Simulation summary

According to PBEsol (partly with r2SCAN force constants) + T-matrix, a vacancy on Ga's site in wurtzite GaN in P63mc (charge -3) (remark: not checked against measurements; the defect's scattering is probably a little low; a charged defect's resonance can depend on the cell's size; a lower structure may have been missed; this charge state may not be the stable one) has a first (lowest) phonon-scattering resonance frequency, from phase shifts, whether sharp or broad of 3.9 THz. According to PBEsol (partly with r2SCAN force constants) + T-matrix, N substituting for P in zincblende AlP (neutral charge state) (remark: not checked against measurements) has a first (lowest) phonon-scattering resonance frequency, from phase shifts, whether sharp or broad of 5.8 THz. At the PBEsol (partly with r2SCAN force constants) + T-matrix level, Fe substituting for B in zincblende BAs (uncharged, spin magnetic moment 1 μB) (remark: not checked against measurements; leaves out scattering by the defect's spin or reorientation; rough, as its spin state depends on the k-points) shows a first (lowest) phonon-scattering resonance frequency, from phase shifts, whether sharp or broad of 1.8 THz. At the PBEsol (partly with r2SCAN force constants) + T-matrix level, P substituting for Mg in Mg1 O1 in Fm-3m, cubic (q = +1) (remark: not checked against measurements; the defect's scattering is probably a little low; a charged defect's resonance can depend on the cell's size) shows a first (lowest) phonon-scattering resonance frequency, from phase shifts, whether sharp or broad of 6.3 THz. At the PBEsol (partly with r2SCAN force constants) + T-matrix level, Zn at an interstitial site in C in Fd-3m, cubic (q = +2) (remark: not checked against measurements; from a small supercell, whose images affect the defect strongly) shows a first (lowest) phonon-scattering resonance frequency, from phase shifts, whether sharp or broad of 4.0 THz. According to r2SCAN + T-matrix, In on Si's site in beta-Si3N4 in P63/m (charge -1) (remark: not checked against measurements; the defect's scattering is probably a little low; a charged defect's resonance can depend on the cell's size; this method makes the pure crystal's conductivity far too high) has a first (lowest) phonon-scattering resonance frequency, from phase shifts, whether sharp or broad of 3.5 THz. At the r2SCAN + T-matrix level, a vacancy on Al's site in zinc-blende AlAs in F-43m (charge -3) (remark: not checked against measurements; the defect's scattering is probably a little low; a charged defect's resonance can depend on the cell's size; the change in the bonds probably reaches beyond the atoms calculated; a lower structure may have been missed; this charge state may not be the stable one) shows a first (lowest) phonon-scattering resonance frequency, from phase shifts, whether sharp or broad of 3.3 THz. According to HSE06 (partly with r2SCAN force constants) + T-matrix, Mg substituting for Si in zincblende GeSi (modeled as ordered, charge state q = -2) (remark: not checked against measurements; the change in the bonds probably reaches beyond the atoms calculated; the real, disordered material conducts heat much less well) has a first (lowest) phonon-scattering resonance frequency, from phase shifts, whether sharp or broad of 2.3 THz. At the PBEsol (partly with r2SCAN force constants) + T-matrix level, Hf substituting for Al in alpha-Al2O3 in R-3c, rhombohedral (q = -1) (remark: not checked against measurements; the defect's scattering is probably a little low; a charged defect's resonance can depend on the cell's size) shows a first (lowest) phonon-scattering resonance frequency, from phase shifts, whether sharp or broad of 3.2 THz. At the PBEsol (partly with r2SCAN force constants) + T-matrix level, Ge substituting for C in 4H-SiC (hexagonal C position in the 4H lattice, charge q = +2, 2 unpaired e⁻) (remark: not checked against measurements; the defect's scattering is probably a little low; a charged defect's resonance can depend on the cell's size; leaves out scattering by the defect's spin or reorientation; rough, as its electronic state depends on the k-points; the force constants are rough; sensitive to a small gap between the defect's levels) shows a first (lowest) phonon-scattering resonance frequency, from phase shifts, whether sharp or broad of 3.0 THz. According to r2SCAN + T-matrix, Sb substituting for Be in wurtzite BeO (q = +3) (remark: not checked against measurements; the defect's scattering is probably a little low; a charged defect's resonance can depend on the cell's size; its structure depends on the supercell's size) has a first (lowest) phonon-scattering resonance frequency, from phase shifts, whether sharp or broad of 4.1 THz. According to PBEsol (partly with r2SCAN force constants) + T-matrix, N substituting for As in zincblende GaAs (neutral charge state) (remark: not checked against measurements) has a first (lowest) phonon-scattering resonance frequency, from phase shifts, whether sharp or broad of 3.2 THz.